DFT results

1. an adlayer of HCOO on Rh(100), 1.16 nm² cell: optB88-vdW//rev-vdW-DF2 (remark: a forced packing, past saturation) mean formation energy per adsorbate (11.2 per nm², against H2O(g), CH4(g) and H2(g)) 2.08 eV, mean formation energy per adsorbate (12.0 per nm², against H2O(g), CH4(g) and H2(g)) 2.36 eV
2. adlayer of C2H5 on the Al-terminated (110) surface of D0₂₃-type ZrAl3, slab area 1.47 × 10⁻¹⁴ cm² per cell: r²SCAN+rVV10//rev-vdW-DF2 (remark: not checked against measurements; the surface itself rearranges; at best metastable in rev-vdW-DF2; may be far too high, as forms that rebuild the surface were set aside) mean formation energy per adsorbate (8.8 per nm², against CH4(g) and H2(g)) 1.73 eV, mean formation energy per adsorbate (10.2 per nm², against CH4(g) and H2(g)) 2.00 eV